DFT results

compound & theory & remark & Γ$_{ex}$ per path for step descent at 25 °C [s⁻¹] & Γ$_{ex}$ per path for step descent at 100 °C [s⁻¹] & Γ$_{ex}$ per path for step descent at 250 °C [s⁻¹] & Γ$_{ex}$ per path for step descent at 400 °C [s⁻¹] \\
\hline
lone rhodium adatom at an A step on Rh(111) whose edge has bismuth in every second site & transition-state theory on RPBE with PBEsol's prefactor & the same calculation in r2SCAN+rVV10 missed its lab check on barriers; the adatom is metastable, as it's lower once it enters or rearranges the surface; the added element's arrangement is assumed; the prefactor is assumed, and may be tenfold off & 7.8e+08 & 4.3e+09 & 3e+10 & 8.9e+10 \\